Ga3Au4ScCa2 (space group P-4m2)
functional: r²SCAN
resistivity times mean free path along worst axis: 28.8 ×10⁻¹⁶ Ω m²

CoLaAsN (space group P4/nmm)
functional: r²SCAN
magnetisation: 0.11 T
spin polarisation at Fermi level: 18 %

Co3Ni2 (space group P4/mmm)
functional: r²SCAN
mean Bader basin volume (Co): 10.5 Å³
mean Bader basin volume (Ni): 10.9 Å³

UNiPbO6 (space group P312)
functional: r²SCAN+U
mean electron mass: 1.80 electron masses

Tl2Mn(H2P2O7)2·2H2O (space group P-1)
functional: r²SCAN+U
volume: 12.3 Å³ per atom

In9Ir4La11 (space group Cmmm)
functional: r²SCAN
electrons per atom (filled shells, La 5d): 2.2
band centre from the Fermi level (filled shells, La 5d): -2.09 eV
electrons per atom (filled shells, La 4f): 0.2
band centre from the Fermi level (filled shells, La 4f): -1.49 eV
electrons per atom (filled shells, Ir 5d): 8.0
band centre from the Fermi level (filled shells, Ir 5d): -2.35 eV

CaRuSi (space group P4/nmm)
functional: r²SCAN
resistivity times mean free path along worst axis: 72.5 ×10⁻¹⁶ Ω m²

Mg5Sc2Y (space group I4/mmm)
functional: r²SCAN
plasma frequency: 3.28 eV
rms Fermi velocity: 4.34 ×10⁵ m/s
resistivity times mean free path: 21.3 ×10⁻¹⁶ Ω m²
lowest plasma frequency: 3.03 eV
highest plasma frequency: 3.72 eV
resistivity times mean free path along best axis: 17.4 ×10⁻¹⁶ Ω m²

GeOCl2 (space group Pnna)
functional: r²SCAN+rVV10 shifted to the HSE06 gap
refractive index at 589 nm (along a): 1.69
refractive index at 589 nm (along b): 1.64
refractive index at 589 nm (along c): 1.66

InPdLiF6 (space group P4_2nm)
functional: r²SCAN
volume: 12.8 Å³ per atom

SnZn5Ag6 (space group P2/m)
functional: r²SCAN
mean Bader charge (Ag): -0.25 e
mean Bader charge (Zn): 0.27 e
mean Bader charge (Sn): 0.14 e

GaRh4Sr2As3 (space group P-4m2)
functional: r²SCAN
energy of formation: -0.84 eV per atom

CuNi2Fe3P6O24 (space group R3)
functional: r²SCAN+U
net moment: 0.42 μB per atom

RuRb3OF5 (space group I4mm)
functional: r²SCAN
electrons per atom (filled shells, Rb 4p): 6.0
band centre from the valence band top (filled shells, Rb 4p): -10.79 eV
electrons per atom (filled shells, Ru 4d): 5.8
band centre from the valence band top (filled shells, Ru 4d): -3.28 eV
electrons per atom (filled shells, O 2p): 4.8
band centre from the valence band top (filled shells, O 2p): -3.32 eV

InH3Br6 (space group R-3)
functional: r²SCAN+rVV10
band centre from the valence band top (filled shells, Br 4p): -1.34 eV

In6ZnK (space group P4/mmm)
functional: r²SCAN
energy of formation: -0.16 eV per atom